{"formula": "diamond cubic Si", "case": "Au at a substitutional site neighboring an interstitial F atom (Au_Si–F_i), charge -1, spin 1/2, about Cs symmetry, nucleus: Au with 3 Si at 2.34 to 2.43 Å and 1 F at 2.47 Å, part of the defect, 2.43 Å from the atom with the most spin", "xc": "r²SCAN on HSE06 geometries", "remark": "sensitive to the k-mesh", "Voronoi atomic spin population ρ [electrons]": 0.153}
{"formula": "4H-SiC", "case": "N atom occupying a C lattice site neighboring an interstitial F atom (N_C–F_i), 4H polytype, charge +1, spin 1/2, on the quasi-cubic site of C, about Cs symmetry, nucleus: Si with 1 N at 1.79 Å and 3 C at 1.86 to 1.88 Å, 1.79 Å from the atom with the most spin, mean of 2 alike", "xc": "hybrid DFT (HSE06)", "remark": "this charge is never the stable one", "Voronoi atomic spin population ρ [electrons]": -0.001, "atomic s spin population ρs (PAW sphere) [electrons]": -0.002, "site-projected net spin of p character (PAW sphere) [electrons]": -0.008, "atomic d spin population ρd (PAW sphere) [electrons]": 0.007}
{"formula": "monoclinic HfO2", "sg": "#14", "case": "F atom occupying an O lattice site neighboring a F atom occupying an O lattice site (F_O–F_O), charge -1, spin 1/2, on the O site with 3 Hf at a mean 2.08 Å and the O site with 3 Hf at a mean 2.08 Å, about C1 symmetry, nucleus: F with 3 Hf at 2.23 to 2.33 Å, 1 F at 2.28 Å and 2 O at 2.53 to 2.54 Å, part of the defect, 2.23 Å from the atom with the most spin", "xc": "hybrid DFT (HSE06)", "Voronoi atomic spin population ρ [electrons]": 0.019, "site-projected net spin of p character (PAW sphere) [electrons]": 0.004}
{"formula": "low quartz (SiO2)", "case": "Hf atom occupying a Si lattice site neighboring an interstitial H atom (Hf_Si–H_i), charge 0, spin 1/2, about C1 symmetry, nucleus: Si with 4 O at 1.60 to 1.62 Å, 3.7 Å from the atom with the most spin", "xc": "hybrid DFT (HSE06)", "remark": "this charge is never the stable one", "Voronoi atomic spin population ρ [electrons]": 0.003, "atomic s spin population ρs (PAW sphere) [electrons]": 0.001, "site-projected net spin of p character (PAW sphere) [electrons]": 0.001, "atomic d spin population ρd (PAW sphere) [electrons]": 0.001}
{"formula": "anatase (TiO2)", "case": "Ti monovacancy (V_Ti), charge -1, spin 1/2, about Cs symmetry, nucleus: O with 1 O at 1.31 Å and 1 Ti at 2.04 Å, part of the defect and with the most spin", "xc": "r²SCAN on HSE06 geometries", "remark": "this charge is never the stable one; the state is in doubt", "Voronoi atomic spin population ρ [electrons]": 0.551}
{"formula": "zinc-blende Si0.5Ge0.5", "case": "C atom occupying a Si lattice site neighboring a Si monovacancy (C_Si–V_Si), an ordered alloy, charge -1, spin 1/2, about Cs symmetry, nucleus: Ge with 1 C at 2.09 Å and 2 Si at 2.50 to 2.51 Å, 3.53 Å from the atom with the most spin", "xc": "DD-PBE0 on HSE06 geometries", "remark": "the ground state is unsure; may be spin-contaminated", "Voronoi atomic spin population ρ [electrons]": -0.069}
{"formula": "beta-Si3N4", "sg": "#176", "case": "interstitial Fe atom (Fe_i), charge -2, spin 1, about Cs symmetry, nucleus: N with 4 Si at 1.80 to 1.89 Å, 2.78 Å from the atom with the most spin", "xc": "r²SCAN on HSE06 geometries", "Voronoi atomic spin population ρ [electrons]": -0.070}
{"formula": "diamond-cubic Ge", "sg": "#227", "case": "B-vacancy complex (B_Ge–V_Ge), at the measured lattice, charge 0, spin 1/2, about Cs symmetry, nucleus: Ge with 4 Ge at 2.45 to 2.46 Å, 6.26 Å from the atom with the most spin, mean of 2 alike", "xc": "hybrid DFT (HSE06)", "remark": "sensitive to the k-mesh", "Voronoi atomic spin population ρ [electrons]": 0.019, "atomic s spin population ρs (PAW sphere) [electrons]": 0.002, "site-projected net spin of p character (PAW sphere) [electrons]": 0.009}
{"formula": "wurtzite GaN", "sg": "#186", "case": "Fe atom occupying a Ga lattice site neighboring a Ga monovacancy (Fe_Ga–V_Ga), charge -2, spin 3, about C1 symmetry, nucleus: N with 1 Fe at 1.84 Å and 2 Ga at 1.86 to 1.87 Å, 1.84 Å from the atom with the most spin", "xc": "r²SCAN on HSE06 geometries", "Voronoi atomic spin population ρ [electrons]": 0.368}
{"formula": "m-ZrO2", "case": "oxygen divacancy (V_O–V_O), charge +1, spin 1/2, on the O site with 4 Zr at a mean 2.21 Å and the O site with 3 Zr at a mean 2.09 Å, about C1 symmetry, nucleus: Zr with 5 O at 2.03 to 2.23 Å, 3.47 Å from the atom with the most spin", "xc": "PBEsol on HSE06 geometries", "Voronoi atomic spin population ρ [electrons]": 0.208}
{"formula": "InGaZnO4", "sg": "#10", "case": "Si atom occupying a Ga lattice site neighboring an In monovacancy (Si_Ga–V_In), Ga and Zn ordered in rows, charge -1, spin 1/2, on the In site with 6 O at a mean 2.19 Å, about C1 symmetry, nucleus: Ga with 5 O at 1.87 to 2.15 Å, 4.79 Å from the atom with the most spin", "xc": "PBEsol on HSE06 geometries", "Voronoi atomic spin population ρ [electrons]": 0.000}
{"formula": "Si2N2O", "sg": "#36", "case": "O-on-N antisite neighboring a N monovacancy (O_N–V_N), charge +1, spin 1/2, about C1 symmetry, nucleus: Si with 1 O at 1.61 Å and 2 N at 1.70 to 1.72 Å, with the most spin", "xc": "DD-PBE0 on HSE06 geometries", "remark": "this charge is never the stable one", "Voronoi atomic spin population ρ [electrons]": 0.288}
{"formula": "ordered Hf0.5Zr0.5O2", "sg": "#7", "case": "N atom occupying an O lattice site (N_O), polar orthorhombic phase, Hf and Zr in alternate (001) planes, charge +2, spin 1/2, on the O site with 2 Hf and 1 Zr at a mean 2.11 Å, about C1 symmetry, nucleus: Hf with 6 O at 1.99 to 2.29 Å and 1 N at 2.10 Å, 2.1 Å from the atom with the most spin", "xc": "r²SCAN on HSE06 geometries", "Voronoi atomic spin population ρ [electrons]": -0.001}
{"formula": "A-type La2O3", "case": "oxygen divacancy (V_O–V_O), charge +1, spin 1/2, on the O site with 6 La at a mean 2.73 Å and the O site with 4 La at a mean 2.39 Å, about Cs symmetry, nucleus: La with 6 O at 2.35 to 2.62 Å, 4.02 Å from the atom with the most spin", "xc": "r²SCAN on HSE06 geometries", "Voronoi atomic spin population ρ [electrons]": 0.142}
{"formula": "rutile SnO2", "case": "Mg atom occupying a Sn lattice site (Mg_Sn), charge +1, spin 3/2, about Cs symmetry, nucleus: Sn with 6 O at 2.01 to 2.16 Å, 2.16 Å from the atom with the most spin, mean of 2 alike", "xc": "hybrid DFT (HSE06)", "remark": "a lower, rearranged state exists; the ground state is unsure", "Voronoi atomic spin population ρ [electrons]": -0.006, "atomic s spin population ρs (PAW sphere) [electrons]": -0.004, "site-projected net spin of p character (PAW sphere) [electrons]": -0.007, "atomic d spin population ρd (PAW sphere) [electrons]": -0.002, "f-projected spin magnetization within the atom's PAW sphere [electrons]": 0.001}
{"formula": "zinc-blende GaP", "sg": "F-43m", "case": "vacancy of Ga next to a vacancy of P, charge +2, spin 1, about Cs symmetry, nucleus: Ga with 4 P at 2.35 to 2.37 Å, 2.35 Å from the atom with the most spin", "xc": "DD-PBE0 on HSE06 geometries", "Voronoi atomic spin population ρ [electrons]": 0.007}
{"formula": "hafnon (HfSiO4)", "case": "oxygen divacancy (V_O–V_O), charge +1, spin 1/2, about C2v symmetry, nucleus: Hf with 7 O at 2.03 to 2.25 Å, 3.67 Å from the atom with the most spin, mean of 2 alike", "xc": "PBEsol on HSE06 geometries", "Voronoi atomic spin population ρ [electrons]": 0.103}
{"formula": "wurtzite ZnO", "sg": "#186", "case": "N atom occupying an O lattice site neighboring a Zn monovacancy (N_O–V_Zn), charge 0, spin 1/2, about C1 symmetry, nucleus: Zn with 3 O at 1.96 to 2.02 Å and 1 N at 1.99 Å, 1.99 Å from the atom with the most spin", "xc": "PBEsol on HSE06 geometries", "remark": "this charge is never the stable one", "Voronoi atomic spin population ρ [electrons]": 0.016}